## V3S5Se (space group Cm)
optB88-vdW results
density of states within about 0.2 eV of the Fermi level: 0.553 states/eV per atom

## Mg3Au2Cu (space group Cmmm), in the unit cell of Mg3Ir2Cu
vdW-DF-cx results
density of states within about 0.2 eV of the Fermi level: 0.253 states/eV per atom

## V5Mo (space group P-3m1), -1.2% (0001) biaxial strain
WC results
density of states within about 0.2 eV of the Fermi level: 1.469 states/eV per atom

## Ba2MnO2Cl2 (space group I4/mmm), on the lattice of Sr2MnO2Cl2
r²SCAN+rVV10 results
density of states within about 0.2 eV of the Fermi level: 0.087 states/eV per atom
spin polarisation near the Fermi level: -12.16 %
largest spin moment on one atom: 4.184 μB

## La2PdZnAs2O2 (space group P-4m2)
PBEsol results
density of states within about 0.2 eV of the Fermi level: 0.440 states/eV per atom
shear modulus (Hill average): 35.19 GPa
Young's modulus (Hill average): 92.67 GPa
elastic constant C11: 156.1 GPa
elastic constant C12: 49.46 GPa
elastic constant C13: 69.73 GPa

## MnFeIr2 (space group I-4m2)
HSE06 results
density of states within about 0.2 eV of the Fermi level: 0.466 states/eV per atom
spin polarisation near the Fermi level: -10.59 %
largest spin moment on one atom: 3.975 μB

## La2RuPd (space group Amm2)
PBEsol results
density of states within about 0.2 eV of the Fermi level: 0.514 states/eV per atom
mean Fermi velocity: 3.675 10⁵ m/s
shear modulus (Hill average): 19.01 GPa
Young's modulus (Hill average): 52.58 GPa
Drude plasma energy (mean over directions): 3.091 eV
resistivity times mean free path, ρλ (mean over directions): 21.91 10⁻¹⁶ Ω m²

## AgCu2SbTe4 (space group I-42m), +0.75% (110) biaxial strain
PBEsol+D3 results
density of states within about 0.2 eV of the Fermi level: 0.299 states/eV per atom

## SrHg2Ge2 (space group I4/mmm), in the unit cell of SrHg2In2
HSE06 results
density of states within about 0.2 eV of the Fermi level: 0.255 states/eV per atom

## Zr2Zn3Ga (space group Pmm2)
LDA results
density of states within about 0.2 eV of the Fermi level: 0.534 states/eV per atom

## CaLu3 (space group P-6m2)
HSE12s results
density of states within about 0.2 eV of the Fermi level: 1.139 states/eV per atom
mean Fermi velocity: 1.764 10⁵ m/s

## Al2In2N2PAs (space group Pmm2), -1% biaxial strain in the (100) plane
LDA results
density of states within about 0.2 eV of the Fermi level: 0.191 states/eV per atom

## ordered Si0.5Ge0.5 (space group R3), external pressure of 7.5 GPa
LDA results
density of states within about 0.2 eV of the Fermi level: 0.163 states/eV per atom

## Ag4Zn2Al (space group I4/mmm)
mBEEF results
density of states within about 0.2 eV of the Fermi level: 0.271 states/eV per atom

## Ti4AlSiN2 (space group P-6m2)
LDA results
density of states within about 0.2 eV of the Fermi level: 0.462 states/eV per atom

## V6PtCd (space group Pm-3), in the unit cell of V6PtIn
LDA results
density of states within about 0.2 eV of the Fermi level: 1.382 states/eV per atom